r²SCAN+rVV10 predicts that a 3-atom Fe cluster on W(110), with half a layer of O in threefold hollows (2×1) (lowest form found, including any reaction with the surface) (remark: it reacts with the surface, and a lower structure may well be missing) has a shortest Fe-Fe distance within the cluster of 2.54 Å, a shortest distance to a surface O atom of 1.81 Å, a net Bader charge on the cluster of 1.80 e, a net Hirshfeld spin moment on the cluster of 2.7 μB and an adhesion energy against the free cluster frozen in this shape (positive if bound) of 8.34 eV.
ωB97X-D3(BJ) predicts that the transition state of the gas-phase ligand exchange Ti(N(CH3)2)3Cp + SiH2Cl2 → Ti(N(CH3)2)2CpCl + SiH2ClN(CH3)2 (singlet path) has a magnitude of the imaginary frequency of 82 cm-1 and a total Hirshfeld charge on the first reactant's atoms of 0.26 e.
r2SCAN gives Al substituting for Si neighboring a vacancy on the O sublattice (Al_Si–V_O) in hafnon (HfO4Si) (charge 0, Cs symmetry, local vibrational mode: the 2nd highest of 2, mainly a stretch of O-Al, in a phonon gap) (remark: its lab check passed, but had no case like this) a harmonic wavenumber of 825 cm-1 and a harmonic wavenumber (¹⁸O in place of ¹⁶O at an O 1.72 Å from the defect's Al) of 798 cm-1.
HSE06 gives an O atom (bonded to 1 H at 0.98 Å and 2 Hf at 2.17 to 2.26 Å; bonded to the added H; 2.1 Å into the amorphous HfO2 from the interface) at interstitial H (charge +1; 1.9 Å into the amorphous HfO2 from the interface) in a stack of a-HfO2/a-Al2O3 stack (remark: one small model of the interface; includes a wider rearrangement of the stack) an intrinsic-atomic-orbital (IAO) charge of O (ground state) of -0.78 e.
r²SCAN+rVV10 gives Hf(NMe2)4 adsorbed on AlN(10-10), with one NH2 on each top Al and one H on each top N (molecularly adsorbed at 1.08 per nm²) a shortest bond from adsorbate Hf to surface N of 2.64 Å, a shortest hydrogen bond (N-H···N, from the surface's H to the acceptor) of 2.14 Å and a largest change in Hf-N bond length on adsorption of 0.046 Å.
finite-field PBEsol gives those unreacted O-H bonds that were held in place (17 per cell) around the step O-HfCl3* + H2O → O-HfCl2(OH)* + HCl (earlier: HfCl4 binds at O-H and loses Cl as HCl) on hydroxylated α-Al2O3(0001), with 15.3 bridging OH per nm² (1.4 nm² cell) (remark: not checked against measurements; each bond is taken as a local mode) a summed infrared intensity of their stretches (before the step, field normal to the surface) of 323 km/mol.
r²SCAN+rVV10 predicts that the reaction O-H* + BEt3 → O-BEt2* + C2H6 (first ligand exchange) on α-cristobalite SiO2(101) surface with 4.9 single silanol groups/nm² (simulation box cross-sectional area: 1.63 nm2) has a H-C distance at the transition state (a bond that the reaction forms) of 1.42 Å, a B-O distance at the transition state (a bond that the reaction forms) of 1.73 Å, a O-H distance at the transition state (a bond that the reaction breaks) of 1.21 Å, a B-C distance at the transition state (a bond that the reaction breaks) of 1.76 Å and a lower bound on the transition state's imaginary frequency of 1201 cm-1.
HSE06 ΔSCF gives an O atom (bonded to 2 Si at 1.63 to 1.66 Å with an angle of 164°; 3.5 Å from the defect's centre; 1.0 Å into the amorphous SiO2 from the interface at the Si face (0001) of 4H-SiC) at an O vacancy with added F (charge 0; spin moment 1 μB; 1.0 Å into the amorphous SiO2 from the interface at the Si face (0001) of 4H-SiC) in a stack of SiO2 on polar 4H-SiC surfaces (remark: atoms' shifts narrowly missed their lab check; one small model of the interface; the mean of any spin-split line) a core-level O 1s binding-energy shift (relative to the mean line inside the amorphous SiO2 without the defect) of -0.47 eV.